First-principles data

Compound  Space group  Case  Method  Remark  Result
theta-Al2O3  -  interstitial S diffusion, path: the lowest for long-range travel along one line, charge 0  HSE  not checked against measurements  migration barrier Em 0.05 eV; migration volume ΔVm = ∂Em/∂P 2.4 Å³; slope of migration energy vs. tensile biaxial strain in the (001) plane 45 meV/%; dE_m/dε (uniaxial stress ∥ [100], tensile ε > 0) 19 meV/%
Mo2C  Pbcn, No. 60  interstitial Ag diffusion, axes a < c < b  RPBE on r²SCAN geometries  not checked against measurements  migration barrier Em (∥ [001]) 0.69 eV; activation energy for migration in three dimensions 1.91 eV; formation energy of the highest transition state for Ag migration, referenced to bulk Ag 7.59 eV